crystal; system; functional; remark; result
the aqueous equilibrium [MoO2F2(OH)]⁻ + HF ⇌ [MoO2F3(H2O)]⁻; -; ωB97M-V/C-PCM//B3LYP-D4 with no outer waters; not checked against measurements, and ωB97M-V/SMD's mean absolute error on binding constants is 8.1 log units; logarithmic equilibrium constant log K at 25 °C 6.7
aqueous ligand substitution [As(OH)3] + H3PO4 → [As(H2PO4)(OH)2] + H2O; ligand, in any protonation state: phosphate; LC-ωPBE-D3(BJ)/SMD//B3LYP-D4 with no outer waters; not checked against measurements, and ωB97M-V/SMD's mean absolute error on binding constants is 8.1 log units; logarithmic equilibrium constant log K at 25 °C 0.0
aqueous ligand substitution [VO(OH)3] + HF → [VOF(OH)2] + H2O; -; ωB97M-V/SMD//B3LYP-D4 with no outer waters; not checked against measurements, and ωB97M-V/SMD's mean absolute error on binding constants is 8.1 log units; "logarithmic equilibrium constant log K at 25 °C 4.6; standard-state reaction Gibbs free energy (25 °C) -26.2 kJ mol⁻¹"
aqueous ligand substitution [B(OH)3] + H4SiO4 → [B(H3SiO4)(OH)2] + H2O; ligand, in any protonation state: silicate; PBE0-D3(BJ)/SMD//B3LYP-D4 with no outer waters; not checked against measurements, and ωB97M-V/SMD's mean absolute error on binding constants is 8.1 log units; logarithmic equilibrium constant log K at 25 °C -1.7
the aqueous equilibrium [Ta(C3H2O4)(OH)3(H2O)] + C3H4O4 ⇌ [Ta(C3H2O4)(C3H3O4)(OH)2(H2O)] + H2O; ligand, in any protonation state: malonate; r2SCAN-D4/SMD//B3LYP-D4 with 12 explicit outer waters; not checked against measurements, and ωB97M-V/SMD's mean absolute error on binding constants is 1.8 log units; logarithmic equilibrium constant log K at 25 °C -1.7
aqueous ligand substitution [Ru(OH)4(H2O)2] + H2O2 → [Ru(HO2)(OH)3(H2O)2] + H2O; ligand, in any protonation state: peroxide; PBE0-D3(BJ)/SMD//B3LYP-D4 with 12 explicit outer waters; not checked against measurements, and ωB97M-V/SMD's mean absolute error on binding constants is 1.8 log units; logarithmic equilibrium constant log K at 25 °C 2.6
aqueous ligand substitution [TaO(OH)3(H2O)2] + CH4N2O → [Ta(CH4N2O)(OH)5] + H2O; ligand, in any protonation state: urea; ωB97M-V/SMD//B3LYP-D4 with 12 explicit outer waters; not checked against measurements, and ωB97M-V/SMD's mean absolute error on binding constants is 1.8 log units; "logarithmic equilibrium constant log K at 25 °C 1.0; standard-state reaction Gibbs free energy (25 °C) -5.8 kJ mol⁻¹"
ligand exchange between [SnF2(OH)4]²⁻ and HF in water (yielding [SnF3(OH)3]²⁻ + H2O); -; ωB97M-V/SMD//B3LYP-D4 with 12 explicit outer waters plus a DLPNO-CCSD(T) correction found without them; not checked against measurements, and ωB97M-V/SMD's mean absolute error on binding constants is 1.8 log units; logarithmic equilibrium constant log K at 25 °C 5.4
reaction of [Ti(OH)4(H2O)2] with HSO4⁻ and H⁺ in water to give [TiO(SO4)(H2O)4] and H2O; ligand, in any protonation state: sulfate; LC-ωPBE-D3(BJ)/SMD//B3LYP-D4 with no outer waters and a literature proton hydration energy; not checked against measurements, and ωB97M-V/SMD's mean absolute error on binding constants is 8.1 log units; logarithmic equilibrium constant log K at 25 °C 10.7
the aqueous equilibrium [Ge(HO2)(OH)3(H2O)] + H2O2 ⇌ [Ge(HO2)2(OH)2(H2O)] + H2O; ligand, in any protonation state: peroxide; PBE0-D3(BJ)/SMD//B3LYP-D4 with no outer waters; not checked against measurements, and ωB97M-V/SMD's mean absolute error on binding constants is 8.1 log units; logarithmic equilibrium constant log K at 25 °C -2.8
the aqueous equilibrium [MoO4]²⁻ + C4H6O5 ⇌ [MoO2(C4H3O5)(OH)]²⁻ + H2O; ligand, in any protonation state: L-malate; r2SCAN-D4/SMD//B3LYP-D4 with no outer waters; not checked against measurements, and ωB97M-V/SMD's mean absolute error on binding constants is 8.1 log units; logarithmic equilibrium constant log K at 25 °C 11.2
aqueous ligand substitution [MoOF3(OH)(H2O)] + HF → [MoOF4(H2O)] + H2O; -; LC-ωPBE-D3(BJ)/SMD//B3LYP-D4 with no outer waters; not checked against measurements, and ωB97M-V/SMD's mean absolute error on binding constants is 8.1 log units; logarithmic equilibrium constant log K at 25 °C 1.7
reaction [MoO3(OH)]⁻ + H2O2 ⇌ [MoO2(O2)(OH)]⁻ + H2O in aqueous solution; ligand, in any protonation state: peroxide; r2SCAN-D4/SMD//B3LYP-D4 with 12 explicit outer waters; not checked against measurements, and ωB97M-V/SMD's mean absolute error on binding constants is 1.8 log units; logarithmic equilibrium constant log K at 25 °C 2.9
the aqueous equilibrium [Ti(OH)4(H2O)2] + HF ⇌ [TiF(OH)3(H2O)2] + H2O; -; ωB97M-V/SMD//B3LYP-D4 with no outer waters; not checked against measurements, and ωB97M-V/SMD's mean absolute error on binding constants is 8.1 log units; "logarithmic equilibrium constant log K at 25 °C 11.6; standard-state reaction Gibbs free energy (25 °C) -66.3 kJ mol⁻¹"
equilibrium in water between reactants [VOF2(HF)(H2O)2]⁺ + HF and products [VOF2(HF)2(H2O)]⁺ + H2O; -; ωB97M-V/SMD//B3LYP-D4 with no outer waters; not checked against measurements, and ωB97M-V/SMD's mean absolute error on binding constants is 8.1 log units; "logarithmic equilibrium constant log K at 25 °C -10.7; standard-state reaction Gibbs free energy (25 °C) 61.2 kJ mol⁻¹"
aqueous ligand substitution [WO2(OH)2(H2O)2] + H4SiO4 → [WO2(H3SiO4)(OH)(H2O)2] + H2O; ligand, in any protonation state: silicate; DLPNO-CCSD(T)/CBS//B3LYP-D4 plus ωB97M-V/SMD solvation with no outer waters; not checked against measurements, and ωB97M-V/SMD's mean absolute error on binding constants is 8.1 log units; logarithmic equilibrium constant log K at 25 °C 1.9
[Ge(OH)4](aq) + C2H4O2 ⇌ [Ge(C2H3O2)(OH)3(H2O)](aq); ligand, in any protonation state: acetate; ωB97M-V/SMD//B3LYP-D4 with 12 explicit outer waters; not checked against measurements, and ωB97M-V/SMD's mean absolute error on binding constants is 1.8 log units; "logarithmic equilibrium constant log K at 25 °C -1.1; standard-state reaction Gibbs free energy (25 °C) 6.4 kJ mol⁻¹"
reaction [SiF3(OH)2]⁻ + HF ⇌ [SiF4(OH)]⁻ + H2O in aqueous solution; -; r2SCAN-D4/SMD//B3LYP-D4 with no outer waters; not checked against measurements, and ωB97M-V/SMD's mean absolute error on binding constants is 8.1 log units; logarithmic equilibrium constant log K at 25 °C 7.2
the aqueous equilibrium [Hf(OH)2(H2O)6]²⁺ + C6H8O7 ⇌ [Hf(C6H6O7)(H2O)5]²⁺ + 3 H2O; ligand, in any protonation state: citrate; ωB97M-V/C-PCM//B3LYP-D4 with no outer waters; not checked against measurements, and ωB97M-V/SMD's mean absolute error on binding constants is 8.1 log units; logarithmic equilibrium constant log K at 25 °C 7.9
reaction [BF3(OH)]⁻ + HF ⇌ [BF4]⁻ + H2O in aqueous solution; -; r2SCAN-D4/SMD//B3LYP-D4 with no outer waters; not checked against measurements, and ωB97M-V/SMD's mean absolute error on binding constants is 8.1 log units; logarithmic equilibrium constant log K at 25 °C 8.2
[Zr(O2)(OH)2(H2O)2](aq) + H2O2 ⇌ [Zr(O2)2(H2O)4](aq); ligand, in any protonation state: peroxide; PBE0-D3(BJ)/SMD//B3LYP-D4 with no outer waters; not checked against measurements, and ωB97M-V/SMD's mean absolute error on binding constants is 8.1 log units; logarithmic equilibrium constant log K at 25 °C -0.3
the aqueous equilibrium [VO2(OH)2]⁻ + C4H6O6 ⇌ [VO2(C4H4O6)(H2O)]⁻ + H2O; ligand, in any protonation state: L-tartrate; ωB97M-V/SMD//B3LYP-D4 with 12 explicit outer waters plus a DLPNO-CCSD(T) correction found without them; "not checked against measurements, and ωB97M-V/SMD's mean absolute error on binding constants is 1.8 log units; a large T1 diagnostic"; logarithmic equilibrium constant log K at 25 °C 7.4
the aqueous equilibrium [MoO4]²⁻ + C4H6O6 ⇌ [MoO2(C4H3O6)(OH)(H2O)]²⁻; ligand, in any protonation state: L-tartrate; ωB97M-V/SMD//B3LYP-D4 with no outer waters; not checked against measurements, and ωB97M-V/SMD's mean absolute error on binding constants is 8.1 log units; "logarithmic equilibrium constant log K at 25 °C 10.2; standard-state reaction Gibbs free energy (25 °C) -58.5 kJ mol⁻¹"
ligand-exchange equilibrium [Zr(OH)2(H2O)6]²⁺ + NH2OH ⇌ [Zr(NH2O)(OH)(H2O)5]²⁺ + 2 H2O in water; ligand, in any protonation state: hydroxylamine; ωB97M-V/SMD//B3LYP-D4 with no outer waters; not checked against measurements, and ωB97M-V/SMD's mean absolute error on binding constants is 8.1 log units; "logarithmic equilibrium constant log K at 25 °C 7.3; standard-state reaction Gibbs free energy (25 °C) -41.8 kJ mol⁻¹"
reaction [B(OH)4]⁻ + HF ⇌ [BF(OH)3]⁻ + H2O in aqueous solution; -; r2SCAN-D4/SMD//B3LYP-D4 with no outer waters; not checked against measurements, and ωB97M-V/SMD's mean absolute error on binding constants is 8.1 log units; logarithmic equilibrium constant log K at 25 °C 10.6
aqueous equilibrium [TeO(OH)2(H2O)2] + Cl⁻ + H⁺ ⇌ [TeCl(OH)3(H2O)2]; -; r2SCAN-D4/SMD//B3LYP-D4 with 12 explicit outer waters; not checked against measurements, and ωB97M-V/SMD's mean absolute error on binding constants is 1.8 log units; logarithmic equilibrium constant log K at 25 °C 2.5
the aqueous equilibrium [Hf(OH)6]²⁻ + C6H8O7 ⇌ [Hf(C6H5O7)(OH)3]²⁻ + 3 H2O; ligand, in any protonation state: citrate; r2SCAN-D4/SMD//B3LYP-D4 with no outer waters; not checked against measurements, and ωB97M-V/SMD's mean absolute error on binding constants is 8.1 log units; logarithmic equilibrium constant log K at 25 °C 30.2
reaction [SiO(OH)3]⁻ + C2H6O2 ⇌ [SiO(C2H5O2)(OH)2]⁻ + H2O in aqueous solution; ligand, in any protonation state: ethylene glycol; r2SCAN-D4/SMD//B3LYP-D4 with 12 explicit outer waters; not checked against measurements, and ωB97M-V/SMD's mean absolute error on binding constants is 1.8 log units; logarithmic equilibrium constant log K at 25 °C -0.1
aqueous-phase ligand substitution step [HfCl(OH)5]²⁻ + H⁺ + Cl⁻ ⇄ [HfCl2(OH)4]²⁻ + H2O; -; r2SCAN-D4/SMD//B3LYP-D4 with 12 explicit outer waters; not checked against measurements, and ωB97M-V/SMD's mean absolute error on binding constants is 1.8 log units; logarithmic equilibrium constant log K at 25 °C 0.1
ligand exchange between [HfF5(OH)]²⁻ and HF in water (yielding [HfF6]²⁻ + H2O); -; PBE0-D3(BJ)/SMD//B3LYP-D4 with no outer waters; not checked against measurements, and ωB97M-V/SMD's mean absolute error on binding constants is 8.1 log units; logarithmic equilibrium constant log K at 25 °C 11.5
ligand exchange between [SiO(C6H4O2)(OH)2]²⁻ and C6H6O2 in water (yielding [Si(C6H4O2)2(OH)2]²⁻ + H2O); ligand, in any protonation state: catecholate; r2SCAN-D4/SMD//B3LYP-D4 with 12 explicit outer waters; not checked against measurements, and ωB97M-V/SMD's mean absolute error on binding constants is 1.8 log units; logarithmic equilibrium constant log K at 25 °C 7.1
the aqueous equilibrium [WO2(C2H3O2)(OH)3]²⁻ + C2H4O2 ⇌ [WO2(C2H3O2)2(OH)2]²⁻ + H2O; ligand, in any protonation state: acetate; r2SCAN-D4/SMD//B3LYP-D4 with no outer waters; not checked against measurements, and ωB97M-V/SMD's mean absolute error on binding constants is 8.1 log units; logarithmic equilibrium constant log K at 25 °C 3.4